transition state in the aqueous cleavage of the Ge-H bond of Ge(SiH3)3-H (a cluster model of SiGe) by water (helped by H3PO4), 3 further explicit waters, etchant at 1 mol/L, direct path with no adduct; at this point: Ge-O forms, Ge-H breaks and H transfer by ωB97M-V/SMD//B3LYP-D4 → Ge(central)–H(leaving) Wiberg index 0.32, charge of the central Ge in Knizia's intrinsic atomic orbital scheme 0.13 e, IAO charge on the leaving H -0.14 e, Wiberg bond index of the forming Ge–O bond 0.25